an extra Co atom in amorphous CaMgSi2O6 (charge -1, mean over cells' lowest sites) was studied in r²SCAN (remark: a learned potential made the glass), where its net Bader charge of Co equals 0.39 e and its total magnetization equals 2 Bohr magnetons.

the gas-phase dissociative electron attachment e⁻ + AlBr3(NHMe2) → AlBr2(NHMe2) + Br⁻ was studied in CCSD(T)//ωB97X-D3(BJ) (remark: not checked against measurements), where its thermodynamic energy threshold E_thr at 0 K equals 1.35 eV.

Within rev-vdW-DF2, Ti(NH₂)(a) → Ti(NH)(a) + H(a) on TiN(100)-N/Ti (remark: the barrier may be too low, as DFT didn't follow the whole path) is found to have a length of the breaking N-H bond in the transition state of 1.41 Å, a transition-state imaginary-mode wavenumber with immobile slab atoms, sign dropped of 1235 1/cm, a net Bader charge of the adsorbate at the transition state of 0.10 e and a ΔZPE‡ (forward) of -0.15 eV.

Within GGA-PBEsol, TiReSi (P-62m) (r2SCAN structure) is found to have a resistivity–mean free path product for transport along a, constant-λ approximation of 61.8 ×10⁻¹⁶ Ω m², a c-axis ρ₀λ figure of merit in the constant-mean-free-path approximation of 19.4 ×10⁻¹⁶ Ω m² and a resistivity scaling figure of merit ρλ (constant-λ approximation, from orientation-averaged σ) of 35.8 ×10⁻¹⁶ Ω m².

Al interstitial in a-MgAl₂O₄ (mean over cells' lowest sites) was studied in PBEsol on r2SCAN geometries (remark: not checked against measurements; a learned potential made the glass; an electronic state is unsure; inside a band), where its (+/0) defect level above the top of the valence band equals 3.76 eV.

Within optB88-vdW//rev-vdW-DF2, H transfer from adsorbed N₂H₄ to adsorbed acac, giving Hacac* + NH₂NH*, on Ru(101̄5) (Hacac: acetylacetone (enol), acac: acetylacetonate) (remark: the same calculation in rev-vdW-DF2 missed its lab check) is found to have a reaction barrier referenced to the separately adsorbed reactants of 0.53 eV.

Within B2GP-PLYP-D3(BJ)//ωB97X-D3(BJ), the gas-phase dissociative ionization e⁻ + InMe2(NHtBu) → InMe(NHtBu)⁺ + CH3 + 2 e⁻ (remark: not checked against measurements) is found to have a thermodynamic energy threshold E_thr at 0 K of 8.48 eV.

Within rev-vdW-DF2, BBB on the mixed aluminum/rhodium-terminated RhAl (110) surface (remark: this method missed its lab check) is found to have a reaction energy of formation from gaseous BH₃ and gaseous H₂ of -1.68 eV.

the aqueous reaction Si(OH)₃-NHSiF₃ + HF₂⁻ (Si–N scission, SiN_x cluster model) (3 further explicit waters, etchant at 1 mol/L, associative path) was studied in PBE0-D3(BJ)/SMD//B3LYP-D4 (remark: this method missed its lab check), where its Gibbs energy of the third reaction intermediate (adduct) minus the summed Gibbs energies of the individual reactants at 25 °C equals 20.7 kJ mol⁻¹, its free energy of the Si–N bond-breaking transition state TS4 relative to the isolated reactants at 25 °C equals 24.2 kJ mol⁻¹ and its free energy of the product complex with respect to the isolated reactants at 25 °C equals -20.8 kJ mol⁻¹.

Within transition-state theory on optB88-vdW//r2SCAN+rVV10, the reaction N-H* + Hf(NMe2)4 → N-Hf(NMe2)3* + HNMe2 (Hf(NMe2)4 = tetrakis(dimethylamido)hafnium) at a full inhibitor layer of acetic acid (bound by AcOH + NH2* → C2H3O2* + NH3; 4.3 per nm²) on a-Si₃N₄ surface bearing 4.3 NH₂ groups and 4.3 NH groups per nm² (1.16 nm² cell, gas at 10 Pa) (remark: not checked against measurements; its edge-sharing tetrahedra may be unusually reactive; one patch of a glass that a learned potential made; the slab has a lower form; with estimated vibrations) is found to have a log10 of the net turnover frequency in s⁻¹ at 150 °C, neglecting competing reactions of -11.0, a log10 of the net turnover frequency in s⁻¹ at 250 °C, neglecting competing reactions of -10.0 and a log10 of the net turnover frequency in s⁻¹ at 350 °C, neglecting competing reactions of -9.4.

the gas-phase reaction CdEt2 → CdHEt + C2H4 was studied in r2SCAN-D4//PBE0-D3(BJ) (remark: not checked against measurements), where its ΔrH(298 K) equals 94.5 kJ mol⁻¹.

Within r2SCAN+rVV10, the band of the skeletal bend at Ge bonded to two F and four O (mixed with the symmetric Ge-F stretch of F bonded to two Ge; 3 modes per cell) on fluorinated rutile GeO2(110), with 5.6 terminal F and 5.6 bridging F per nm² (1.1 nm² cell) (remark: not checked against measurements) is found to have an IR intensity per cell with the field normal to the surface of 74 km/mol.